First-principles data

OFR2 gives a neutral tungsten vacancy (site 2 of 2) in TiW$_{2}$NbO$_{8}$ (Pmmm) (calculated in a cell of 36 atoms) a DOS near E$_{F}$ (about ±0.4 eV) of 0.431 states/eV per atom.

TASK gives CdHg3Se3Te (R3m) an effective mass of electrons of 0.03 mₑ.